At the RPBE//rev-vdW-DF2 level, the reaction TiBr4* → TiBr3* + Br* on N/Ti-terminated TiN(100) shows an activation barrier relative to the adsorbed reactant of 0.89 eV and a transition-state energy relative to the gas-phase reactant of -1.05 eV.

At the optB88-vdW//rev-vdW-DF2 level, the dissociation of adsorbed BN into adsorbed B and N on the Al-terminated γ-TiAl(110) surface (remark: the same calculation in rev-vdW-DF2 missed its lab check) shows an activation barrier relative to the adsorbed reactant of 0.80 eV.

According to r2SCAN+rVV10//rev-vdW-DF2, N(CH3)3 loss from AlH3(N(CH3)3)* to give AlH3* + N(CH3)3* on tungsten (110) (remark: the same calculation in rev-vdW-DF2 missed its lab check; the barrier may be too low, as DFT didn't follow the whole path; it probably has a faster way to split) has an activation barrier relative to the adsorbed reactant of 1.56 eV and a transition-state energy relative to the gas-phase reactant of -2.85 eV.

According to RPBE//rev-vdW-DF2, the H-transfer step from adsorbed CH3O to the Ir(211) surface, CH3O* → HCHO* + H* has an activation barrier relative to the adsorbed reactant of 0.44 eV.

At the RPBE//rev-vdW-DF2 level, the O-transfer step from adsorbed CH2C(O)CHN(CH2)CH2O to the Cu(111) surface, CH2C(O)CHN(CH2)CH2O* → CH2N(CH2)CHC(CH2)O* + O* shows an activation barrier relative to the adsorbed reactant of 0.65 eV.

According to rev-vdW-DF2, HCOOH(a) → HCO(a) + OH(a) on bromine-precovered molybdenum (110) at 5.3 Br nm⁻² (cell cross-section 1.12 nm^2) (remark: this method missed its lab check on clean surfaces' barriers; the layer rearranges into a higher form than its reference, and a lower one may exist) has an activation barrier relative to the adsorbed reactant of 0.26 eV, a reverse activation barrier from the separately adsorbed products of 1.62 eV and a ΔE_TS relative to the clean surface (gas-phase reference for both) of 0.66 eV.

At the RPBE//rev-vdW-DF2 level, the H-transfer step from adsorbed CHCCCH to the Ru(10-15) surface, CHCCCH* → CHCCC* + H* shows an activation barrier relative to the adsorbed reactant of 0.85 eV and a transition-state energy relative to the gas-phase reactant of -2.80 eV.

At the r2SCAN+rVV10//rev-vdW-DF2 level, the reaction Ru(dmbd)(CO)* → Ru(CO)* + dmbd* on Al-terminated RuAl(100) (dmbd: 2,3-dimethylbutadiene) (remark: the same calculation in rev-vdW-DF2 missed its lab check; a much lower path may exist; only an estimate, as no saddle converged) shows an activation barrier relative to the adsorbed reactant of 1.85 eV.

According to RPBE//rev-vdW-DF2, Al(CH3)2Cl(ads) → Al(CH3)Cl(ads) + CH3(ads) on mixed-terminated (Al/Rh) RhAl(110) has an activation barrier relative to the adsorbed reactant of 0.02 eV and a transition-state energy relative to the gas-phase reactant of -0.54 eV.

At the optB88-vdW//rev-vdW-DF2 level, the reaction CH3CCH* → CH3CC* + H* on N-terminated ε-TaN(10-11) (remark: the same calculation in rev-vdW-DF2 missed its lab check) shows an activation barrier relative to the adsorbed reactant of 1.29 eV and a transition-state energy relative to the gas-phase reactant of -2.20 eV.

At the RPBE//rev-vdW-DF2 level, the dissociation of adsorbed SiF2I2 into adsorbed SiFI2 and adsorbed F on the Si-terminated (021) surface of C49-TiSi2 (indexed with a < c < b) (remark: the path may rise further; only an estimate, as no saddle converged; the reactant is unbound in this method, so this means little) shows an activation barrier relative to the adsorbed reactant of 0.82 eV.

According to optB88-vdW//rev-vdW-DF2, the reaction SiH3SiH2* → SiH3* + SiH2* on Si-terminated Mo5Si3(110) (remark: the same calculation in rev-vdW-DF2 missed its lab check) has an activation barrier relative to the adsorbed reactant of 0.62 eV.

According to r2SCAN+rVV10//rev-vdW-DF2, MoOCl3* → MoOCl2* + Cl* on the Mo/Si-terminated (110) surface of tetragonal MoSi2 (remark: the same calculation in rev-vdW-DF2 missed its lab check) has an activation barrier relative to the adsorbed reactant of 0.30 eV and a transition-state energy relative to the gas-phase reactant of -4.39 eV.

At the r2SCAN+rVV10//rev-vdW-DF2 level, the O-transfer step from adsorbed POF3 to the Rh(111) surface, POF3* → PF3* + O* (remark: the same calculation in rev-vdW-DF2 missed its lab check; the slab's lower magnetic state isn't used) shows an activation barrier relative to the adsorbed reactant of 0.17 eV and a transition-state energy relative to the gas-phase reactant of -0.53 eV.

At the optB88-vdW//rev-vdW-DF2 level, the reaction Al(Me-amd)(CH3)2* → Al(CH3)2* + Me-amd* on Ni(111) (Me-amd: N,N'-dimethylacetamidinate) (remark: the same calculation in rev-vdW-DF2 missed its lab check) shows an activation barrier relative to the adsorbed reactant of 0.41 eV and a transition-state energy relative to the gas-phase reactant of -1.49 eV.

According to rev-vdW-DF2, dissociation of adsorbed SiF2I2 into adsorbed SiFI2 and an adsorbed F atom on Si-terminated PtSi(011) (axes b < a < c) (remark: this method missed its lab check; a lower path, on which other bonds change too, may exist; further bonds break past the saddle) has an activation barrier relative to the adsorbed reactant of 0.64 eV and a transition-state energy relative to the gas-phase reactant of 0.16 eV.

According to optB88-vdW//rev-vdW-DF2, CH3CH2CHC(a) → CH3CHCHC(a) + H(a) on the Si-terminated (111) face of CoSi2 (remark: the same calculation in rev-vdW-DF2 missed its lab check) has an activation barrier relative to the adsorbed reactant of 1.01 eV.

At the rev-vdW-DF2 level, the loss of SiH3 from cyclo[C(CH2CH3)(SiH3)CHCHCHCH](a) to give EtCp(a) + SiH3(a) on NiSi (Ni/Si-terminated (111) surface) (remark: this method missed its lab check; a much lower path may exist; only an estimate, as no saddle converged) shows an activation barrier relative to the adsorbed reactant of 1.52 eV and a transition-state energy relative to the gas-phase reactant of -0.23 eV.

According to r2SCAN+rVV10//rev-vdW-DF2, the reaction acac* → CH3C(O)CHC(CH2)O* + H* on Si-terminated MnP-type RhSi(011) (axes b < a < c) (acac: acetylacetonate) (remark: the same calculation in rev-vdW-DF2 missed its lab check) has an activation barrier relative to the adsorbed reactant of 0.61 eV.

According to optB88-vdW//rev-vdW-DF2, CH3OH(a) → CH2OH(a) + H(a) on Al3Sc(111)-Al/Sc (remark: the same calculation in rev-vdW-DF2 missed its lab check) has an activation barrier relative to the adsorbed reactant of 1.53 eV and a transition-state energy relative to the gas-phase reactant of 0.60 eV.

According to r2SCAN+rVV10//rev-vdW-DF2, the reaction Co(Me-amd)2* → Co(CH3NC(CH3)NCH2)(Me-amd)* + H* on Al/Co-terminated CoAl(110) (Me-amd: N,N'-dimethylacetamidinate) (remark: the same calculation in rev-vdW-DF2 missed its lab check; may be bound too weakly, as this method favours another spin; the slab's lower magnetic state isn't used) has an activation barrier relative to the adsorbed reactant of 0.59 eV and a transition-state energy relative to the gas-phase reactant of -3.33 eV.

According to RPBE//rev-vdW-DF2, the SiFI3* ⟶ SiFI2* + I* dissociation on the mixed Ru/Si-terminated (110) facet of RuSi (CsCl type) (remark: the saddle is mainly another motion than the bond's breaking; the reactant is unbound in this method, so this means little) has an activation barrier relative to the adsorbed reactant of 0.17 eV.

According to r2SCAN+rVV10//rev-vdW-DF2, the CH3CHCH2N(CH3)CH3* fragmentation step giving CH3CHCH2* + N(CH3)2* on a θ-CuAl2(001) slab terminated by Al (remark: the same calculation in rev-vdW-DF2 missed its lab check) has an activation barrier relative to the adsorbed reactant of 1.21 eV.

According to optB88-vdW//rev-vdW-DF2, the Al3Ti(110) surface reaction AlH2(CH3CH(CH3)O) → AlH2 + CH3CH(CH3)O (Al termination, all species adsorbed) (remark: the same calculation in rev-vdW-DF2 missed its lab check) has an activation barrier relative to the adsorbed reactant of 0.47 eV and a transition-state energy relative to the gas-phase reactant of -1.91 eV.